DFT results

formula  symmetry  system  functional  remark  result  observed
Th2FeB10  Pbam  -  r2SCAN meta-GGA  -  net magnetic moment μ 0.00 μB/atom  -
Sc5Ni4Ge6  Immm  (012) surface, no spin  r2SCAN+rVV10  -  specific surface energy 1.61 J/m²  -
Y8C3O2  C2/m  -  r2SCAN+rVV10  -  V/N 19.6 A^3/atom  -
CoNiSi4(112) slab  P4/mmm  non-spin-polarized  r2SCAN meta-GGA  -  specific surface energy 1.75 J/m²  -
Ba2Sc2O5  Pbam  -  r2SCAN+rVV10  -  net magnetic moment μ 0.00 μB/atom  -
A15 W3Si  -  -  r2SCAN meta-GGA  -  crystallographic density D_x 16.22 g/cm³; decomposition energy (negative if stable) 64 meV atom⁻¹; cohesive energy 7.20 eV atom⁻¹; N(E_F) 0.38 per eV per atom  density = 16.2 g/cm³ (X-ray)
In2GeTe  I-42d  -  G0W0 from r2SCAN  -  one-shot GW band gap 0.44 eV  -
Tb2PdAg  P4/mmm  -  r2SCAN meta-GGA  -  E_form -0.62 eV atom⁻¹  -
Sm2(CN2)3  R-3c  -  HSE06 hybrid DFT  4f levels left out  calculated band-gap energy 4.99 eV  -
Mo3N2(011) slab  Immm  -  r2SCAN+rVV10  -  specific surface energy 2.56 J/m²  -
LaGd15Cu16O48  R32  -  r2SCAN+U  -  E_form -2.21 eV atom⁻¹  -
MgGa2H8  P-3m1  -  r2SCAN+rVV10  -  crystallographic density D_x 2.15 g/cm³; decomposition energy (negative if stable) 66 meV atom⁻¹; cohesive energy 2.43 eV atom⁻¹  -
chalcopyrite MgSiAs2  I-42d  (110) surface  RPBE  -  DFT-RPBE adsorption energy E_ad of molecularly adsorbed NH3 -0.95 eV  -
HfBeBi(010) slab  Cmcm  -  r2SCAN+rVV10  -  specific surface energy 0.24 J/m²  -
SrCaBe4N4  P-3m1  -  r2SCAN meta-GGA  -  modulus of rigidity 130 GPa; Young's modulus 304 GPa  -
In2V2O7  C2/m  (20-1) surface  r2SCAN+U+rVV10  -  specific surface energy 1.05 J/m²  -
SrIrO4  C2/c  -  r2SCAN meta-GGA  -  largest site-resolved magnetic moment 0.92 μB; net magnetization 0.00 T; ferromagnetic stabilization energy relative to the lowest competing magnetic order -146 meV per magnetic atom  -
quadruple perovskite CaCu3Mn4O12(310) slab  -  -  r2SCAN meta-GGA  -  specific surface energy 1.52 J/m²  -
NaTa3O8  C2/c  -  r2SCAN meta-GGA  -  crystallographic density D_x 7.92 g/cm³; decomposition energy (negative if stable) -1 meV atom⁻¹; cohesive energy 7.00 eV atom⁻¹  -
MnCo3Ge2  P-3m1  -  r2SCAN meta-GGA  -  E_form -0.16 eV atom⁻¹  -
LiNbO3-type nickel titanate  -  -  r2SCAN+U  -  crystallographic density D_x 5.08 g/cm³; decomposition energy (negative if stable) 10 meV atom⁻¹  NiTiO3 (hexagonal, R-3): density = 5 g/cm³ (298 K)
Mg8ZnN6  P63/mcm  -  the study of doping limits (r2SCAN, against HSE06's band edges)  -  E_C − E_F at the n-type doping limit -0.32 eV; p-type doping limit above the VBM 0.19 eV; lower of the two doping limits, each measured into the gap from its band edge -0.32 eV  -
MnW7(P2O7)8  P-1  -  HSE06 hybrid DFT  -  calculated minimum direct band gap 0.99 eV; crystallographic density D_x 4.24 g/cm³; decomposition energy (negative if stable) 9 meV atom⁻¹  -
Rh2NbAl  Fm-3m  -  r2SCAN meta-GGA  -  V/N 14.9 A^3/atom  -
YPt2Si2  P4/nmm  -  r2SCAN+rVV10  -  crystallographic density D_x 10.44 g/cm³; decomposition energy (negative if stable) -61 meV atom⁻¹; cohesive energy 6.39 eV atom⁻¹; N(E_F) 0.44 per eV per atom  -
Pb7CrZr8O24  P1  -  B3LYP  the magnetic order is undecided  largest site-resolved magnetic moment 2.94 μB; net magnetization 0.08 T; ferromagnetic stabilization energy relative to the lowest competing magnetic order 0.0 meV per magnetic atom  -
LaMn2Si2  I4/mmm  -  DFT (PBEsol)  -  Wulff-averaged surface energy 1.74 J/m²; flatness of the equilibrium crystal habit 1.24; crystal elongation from the Wulff construction 1; ECS sphericity 0.95; energy of formation of a 5 nm nanocrystal -0.305 eV atom⁻¹  -
LiAu5Zn2(041) slab  Pbam  -  RPBE  -  adsorption energy of CO calculated with the RPBE functional -0.08 eV  -
TbNi9In2  P4/mbm  -  r2SCAN meta-GGA  4f moments left out  net magnetic moment μ 0.00 μB/atom  -
LaPdBi(100) slab  F-43m  -  r2SCAN+rVV10  -  ionisation energy 3.61 eV  -
Sr2MgWO6 (strontium magnesium tungstate)  P21/c  (111) surface plane  r2SCAN meta-GGA  -  specific surface energy 1.32 J/m²  -
Tl2Hg3S4  C2/c  -  r2SCAN+rVV10  -  crystallographic density D_x 8.26 g/cm³; decomposition energy (negative if stable) -10 meV atom⁻¹; cohesive energy 2.45 eV atom⁻¹  -